Computed values

At the transition-state theory on ωB97M-V//r2SCAN+rVV10 level, the reaction SiCl2(g) + Cl* → SiCl3* (insertion in a surface bond) at a surface Si atom on strained Si(001)-2x1:Cl (+3.0% in-plane, negative for compression) (surface cell area 2.51 nm²) (remark: not checked against measurements) shows a log k (base 10, s⁻¹) referenced to the adsorbed state, T = 800 °C of 9.4. At the transition-state theory on RPBE//r2SCAN+rVV10 level, the reaction O-GaEt2* + H2O → O-GaEt(OH)* + C2H6 (co-reactant's ligand exchange; following O-H* + GaEt3 → O-GaEt2* + C2H6; the grafted Ga is bonded to one O and one OH of the surface) on α-cristobalite SiO2(101) with single silanols (one OH per surface Si) at 4.9 per nm² (surface cell area 1.63 nm²) (remark: r2SCAN+rVV10 missed its lab check on barriers) shows a log k (base 10, s⁻¹) referenced to the adsorbed state, T = 300 °C of 2.4 and a log k (base 10, s⁻¹) referenced to the adsorbed state, T = 400 °C of 3.7. At the transition-state theory on r2SCAN+rVV10 level, the reaction MoCl5 → MoCl4* + Cl* (dissociative adsorption) on bare monoclinic HfO2(-111) (1.31 nm² cell) (remark: this method missed its lab check on barriers) shows a log k (base 10, s⁻¹) referenced to the adsorbed state, T = 100 °C of 8.3, a log k (base 10, s⁻¹) referenced to the adsorbed state, T = 200 °C of 9.2, a log k (base 10, s⁻¹) referenced to the adsorbed state, T = 300 °C of 9.7 and a log k (base 10, s⁻¹) referenced to the adsorbed state, T = 400 °C of 10.1. According to transition-state theory on rev-vdW-DF2//r2SCAN+rVV10, the reaction H* + H* → H2(g) (recombinative desorption) at neighbouring atoms of two dimers in one row (Si-H and Si-H) on H-covered Si(001)-2×1, with one Ga atom in the nearest like top site that isn't bonded to the site (no H on Ga, 2.36 nm² cell) (remark: r2SCAN+rVV10 missed its lab check on barriers) has a log10 k (k in s⁻¹) at 400 °C of -1.0, a log10 k (k in s⁻¹) at 600 °C of 2.5, a log10 k (k in s⁻¹) at 800 °C of 4.7 and a log10 k (k in s⁻¹) at 1000 °C of 6.2. According to transition-state theory on HSE06-D3(BJ)//r2SCAN+rVV10, the reaction SiH2Cl2(g) → SiHCl2* + H* (dissociative adsorption) at the two atoms of one dimer (bare Si and bare Si) on clean Si(001)-2×1 having a lone arsenic atom in the subsurface position just under the site (surface cell area 2.36 nm²) (remark: r2SCAN+rVV10 missed its lab check on barriers; its electronic state is in doubt) has a log k (base 10, s⁻¹) referenced to the adsorbed state, T = 800 °C of 10.8 and a log k (base 10, s⁻¹) referenced to the adsorbed state, T = 1000 °C of 10.9. According to transition-state theory on r2SCAN+rVV10, the etch step *OH + *OH → *O + H2O(g) (H2O forming from OH and a neighbouring OH; once the site has reacted with 2 HBr) on clean α-Al2O3(0001) surface (1.37 nm² supercell) (remark: not checked against measurements; the initial surface may have a lower form; the products lie above the transition state) has a log₁₀ k at 25 °C (barrier crossing, k in s⁻¹) of -12.3, a log₁₀ k at 250 °C (barrier crossing, k in s⁻¹) of -1.1 and a log₁₀ k at 600 °C (barrier crossing, k in s⁻¹) of 4.8. According to transition-state theory on rev-vdW-DF2//r2SCAN+rVV10, the etch step (*N)SiF3 + HF(g) + NH3(g) → *NH + NH3(g) + SiF4(g) (HF breaking the last Si-N back bond, with NH3 as the proton's relay; once the site has reacted with 2 HF) on amorphous Si3N4 surface with 4.3 F/nm² and 4.3 NH/nm² (surface Si with pre-reaction bonds to F of 1.57, 1.58 and 1.58 Å and to N of 1.67 Å, of which the 1.67 Å one breaks, lateral cell area 1.16 nm²) (remark: r2SCAN+rVV10 missed its lab check on barriers; its edge-sharing tetrahedra may be unusually reactive; one patch of a glass that a learned potential made; one site of one small amorphous model; the products lie above the transition state; the surface is metastable, as it has a lower form) has a decadic logarithm of the barrier-crossing rate constant in s⁻¹ from the adsorbed state at 25 °C of 0.9, a decadic logarithm of the barrier-crossing rate constant in s⁻¹ from the adsorbed state at 250 °C of 5.2 and a decadic logarithm of the barrier-crossing rate constant in s⁻¹ from the adsorbed state at 600 °C of 7.5. According to transition-state theory on ωB97M-V//r2SCAN+rVV10, the reaction Si3H8(g) + H* → SiH3* + Si2H6(g) (exchange with a surface group; the molecule's Si atom gives one of its own H atoms to the leaving group, and takes the surface's) at a surface Ge atom next to Si on Si(001)-2x1:H (surface cell area 2.36 nm²) (remark: not checked against measurements) has a log k (base 10, s⁻¹) referenced to the adsorbed state, T = 800 °C of 4.2 and a log k (base 10, s⁻¹) referenced to the adsorbed state, T = 1000 °C of 5.5.